When polar orthorhombic (Pca21) Hf0.5Zr0.5O2 with Ti on 6.25% of the cation sites (clamped to the polar phase's (001) plane at -2% biaxial strain, in its own lowest orientation, one quasi-random Hf15Zr15Ti2O64 cell) is calculated with r²SCAN+rVV10 (remark: not checked against measurements), the energy relative to the polar orthorhombic Pca2_1 film is -20.4 meV per formula unit. We ran DFT (LDA) on tetragonal (P42/nmc) ZrO2 with Ti on 6.25% of the cation sites (clamped to the polar phase's (001) plane at 0% biaxial strain, in its own lowest orientation, one quasi-random Zr30Ti2O64 cell) (remark: the same calculation in r2SCAN+rVV10 missed its lab check) and found that its energy relative to the polar orthorhombic Pca2_1 film is 16.3 meV per formula unit. We ran r²SCAN+rVV10 on non-polar orthorhombic (Pbcn) HfO2 with Mg on 3.12% of the cation sites and compensating vacancies on 1.56% of the O sites (clamped to the polar phase's (111) plane at +3% biaxial strain, in its own lowest orientation, one quasi-random Hf31MgO63 cell) (remark: not checked against measurements) and found that its energy relative to the polar orthorhombic Pca2_1 film is 30.5 meV per formula unit. When orthorhombic antipolar Hf0.5Zr0.5O2 (space group No. 61, Pbca) containing gadolinium on 6.25% of its cation sites and charge-balancing oxygen vacancies on 1.56% of its O sites (0% biaxial strain relative to the polar phase's (001) plane, lowest-energy orientation for this phase, one Hf15Zr15Gd2O63 SQS cell) is calculated with r²SCAN+rVV10 (remark: not checked against measurements), the energy relative to the polar orthorhombic Pca2_1 film is -10.7 meV per formula unit. We ran DFT (LDA) on polar orthorhombic (Pca21) Hf0.5Zr0.5O2 with Ce on 6.25% of the cation sites (clamped to the polar phase's (111) plane at +3% biaxial strain, in its own lowest orientation, one quasi-random Hf15Zr15Ce2O64 cell) (remark: not checked against measurements) and found that its energy relative to the polar orthorhombic Pca2_1 film is 0.0 meV per formula unit. When Pca2₁ ZrO2 with 6.25% Al on cation sites, compensated by vacancies on 1.56% of O sites (-2% biaxial strain relative to the polar phase's (001) plane, lowest-energy orientation for this phase, one Zr30Al2O63 SQS cell) is calculated with r²SCAN+rVV10 (remark: not checked against measurements), the energy relative to the polar orthorhombic Pca2_1 film is -18.0 meV per formula unit. When orthorhombic antipolar ZrO2 (space group No. 61, Pbca) containing calcium on 3.12% of its cation sites and charge-balancing oxygen vacancies on 1.56% of its O sites (+1% biaxial strain relative to the polar phase's (001) plane, lowest-energy orientation for this phase, one Zr31CaO63 SQS cell) is calculated with DFT-PBEsol (remark: not checked against measurements), the energy relative to the polar orthorhombic Pca2_1 film is -13.6 meV per formula unit. We ran DFT-PBEsol on Ge-doped antipolar orthorhombic Pbca ZrO2 with 6.25% of the cation sites occupied by Ge (0% biaxial strain relative to the polar phase's (001) plane, lowest-energy orientation for this phase, one Zr30Ge2O64 SQS cell) (remark: not checked against measurements) and found that its energy relative to the polar orthorhombic Pca2_1 film is 18.7 meV per formula unit.